DFT results

r2SCAN+rVV10 on rescaled r2SCAN geometries gives O trapped at a vacancy of Al in AuAl2 [Fm-3m] (O next to 3 Al, one Au atom moved from its own site to a site of Al) (remark: not checked against measurements) an E_b of interstitial O to the vacancy (no ZPE, E_b > 0 for attraction) of 1.04 eV and a trapping energy of interstitial oxygen at the vacancy (positive if trapping is favourable, including r2SCAN zero-point energy) of 1.04 eV.
RPBE on rescaled r2SCAN geometries gives the V_Al–O complex in IrAl [Pm-3m, cubic] (O coordinated by 4 Al and 1 Ir, one Ir displaced from its lattice site onto the Al sublattice) (remark: not checked against measurements; the real crystal is probably full of vacancies, unlike this ideal one) an E_b of interstitial O to the vacancy (no ZPE, E_b > 0 for attraction) of 0.53 eV and a trapping energy of interstitial oxygen at the vacancy (positive if trapping is favourable, including r2SCAN zero-point energy) of 0.57 eV.
r2SCAN+rVV10 on rescaled r2SCAN geometries predicts that the V_Hf–O complex in hafnium(III) nitride (HfN) [Fm-3m, cubic] (3 Hf and 4 N around the oxygen atom) (remark: not checked against measurements; a site further from the vacancy may bind it more) has an E_b of interstitial O to the vacancy (no ZPE, E_b > 0 for attraction) of 0.08 eV and a trapping energy of interstitial oxygen at the vacancy (positive if trapping is favourable, including r2SCAN zero-point energy) of 0.10 eV.
RPBE on rescaled r2SCAN geometries predicts that the O–vacancy complex in titanium (Ti) [P63/mmc, hexagonal] (O in 5-fold Ti coordination) (remark: not checked against measurements; a site further from the vacancy may bind it more) has an E_b of interstitial O to the vacancy (no ZPE, E_b > 0 for attraction) of 0.03 eV and a trapping energy of interstitial oxygen at the vacancy (positive if trapping is favourable, including r2SCAN zero-point energy) of 0.04 eV.
RPBE on rescaled r2SCAN geometries predicts that the V_Si–O complex in iridium monosilicide (IrSi) [Pnma, orthorhombic] (2 Si and 1 Ir around the oxygen atom) (remark: not checked against measurements) has an E_b of interstitial O to the vacancy (no ZPE, E_b > 0 for attraction) of 1.20 eV and a trapping energy of interstitial oxygen at the vacancy (positive if trapping is favourable, including r2SCAN zero-point energy) of 1.23 eV.
DFT (r2SCAN) predicts that the V_Mo–O complex in Mo3Al [Pm-3n, cubic] (1 Al and 3 Mo around the oxygen atom) (remark: not checked against measurements) has an E_b of interstitial O to the vacancy (no ZPE, E_b > 0 for attraction) of 2.18 eV and an interstitial O–vacancy binding energy including zero-point energy (positive = attractive) of 2.22 eV.